At the PET-OMat-S (machine-learned potential) level, CaMgSb [I4/mmm, no. 139] (remark: without LO-TO splitting) shows a highest optical phonon frequency at Γ of 233 1/cm.

At the PET-OMat-S (machine-learned potential) level, Pd2Au3CuSn6 [P-3m1, no. 164] (remark: without LO-TO splitting) shows a highest optical phonon frequency at Γ of 193 1/cm.

At the PET-MAD-S 1.6 (machine-learned potential) level, La4SnSe3 [I4/mmm, no. 139] (remark: without LO-TO splitting) shows a highest optical phonon frequency at Γ of 149 1/cm.

At the PBEsol level, BaPdIn [C2/m, no. 12] (remark: without LO-TO splitting) shows a highest optical phonon frequency at Γ of 180 1/cm.

At the PET-OMat-S (machine-learned potential) level, YZr2Zn [P4mm, no. 99] (remark: without LO-TO splitting) shows a highest optical phonon frequency at Γ of 162 1/cm.

According to SevenNet-l3i5 (machine-learned potential), Cs2RhF4Cl2 [I4/mmm, no. 139] (remark: without LO-TO splitting) has a highest optical phonon frequency at Γ of 470 1/cm.

At the PBEsol level, Au5In [P2/m, no. 10] (remark: without LO-TO splitting) shows a highest optical phonon frequency at Γ of 142 1/cm.

According to PET-OMat-S (machine-learned potential), ScCo2BSi [I4mm, no. 107] (remark: without LO-TO splitting) has a highest optical phonon frequency at Γ of 532 1/cm.

According to PET-OMAD-S (machine-learned potential), Sc6Ge2PTe3 [C2/m] (remark: without LO-TO splitting) has a highest optical phonon frequency at Γ of 297 1/cm.

At the PBEsol level, Cs2HfCl4Br2 [C2/m, no. 12] (remark: without LO-TO splitting) shows a highest optical phonon frequency at Γ of 304 1/cm.

At the MACE-MPA-0 (machine-learned potential) level, CaZn3Ga [I4mm] (remark: without LO-TO splitting) shows a highest optical phonon frequency at Γ of 178 1/cm.

According to MACE-MPA-0 (machine-learned potential), Ba2CdBi2 [Cmc2_1, no. 36] (remark: without LO-TO splitting) has a highest optical phonon frequency at Γ of 104 1/cm.

At the PBEsol level, SnGe4Si [Cm] (remark: without LO-TO splitting) shows a highest optical phonon frequency at Γ of 376 1/cm.

According to PET-MAD-S 1.6 (machine-learned potential), SrScPt2Zn [I-4m2, no. 119] (remark: without LO-TO splitting) has a highest optical phonon frequency at Γ of 254 1/cm.

At the SevenNet-l3i5 (machine-learned potential) level, Ni7Cu2 [P-31m] (remark: without LO-TO splitting) shows a highest optical phonon frequency at Γ of 269 1/cm.

According to PBEsol, Ti2Mo2Ru [I4/mmm, no. 139] (remark: without LO-TO splitting) has a highest optical phonon frequency at Γ of 336 1/cm.

According to PBEsol, Cu2ZnCl4 [I-42m, no. 121] (remark: without LO-TO splitting) has a highest optical phonon frequency at Γ of 288 1/cm.

According to PBEsol, FrGaP [Immm, no. 71] (remark: without LO-TO splitting) has a highest optical phonon frequency at Γ of 339 1/cm.

At the PET-OMAD-S (machine-learned potential) level, KNaPdSe2 [Cmc2_1, no. 36] (remark: without LO-TO splitting) shows a highest optical phonon frequency at Γ of 238 1/cm.

At the MEAM (force field) level, Fe2Pt3 [Fdd2] (remark: without LO-TO splitting) shows a highest optical phonon frequency at Γ of 268 1/cm.

At the PBEsol level, Ti3VFe4 [P4/mmm, no. 123] (remark: without LO-TO splitting) shows a highest optical phonon frequency at Γ of 379 1/cm.

At the PBEsol level, Mg3Sc4Ru [P4/mmm, no. 123] (remark: without LO-TO splitting) shows a highest optical phonon frequency at Γ of 298 1/cm.

At the PET-OMat-S+D3(BJ) (machine-learned potential) level, Ga6Te3SeS2 [Cm, no. 8] (remark: without LO-TO splitting) shows a highest optical phonon frequency at Γ of 310 1/cm.

At the PET-OMat-S (machine-learned potential) level, Ni2Cu4Al [R3m, no. 160] (remark: without LO-TO splitting) shows a highest optical phonon frequency at Γ of 346 1/cm.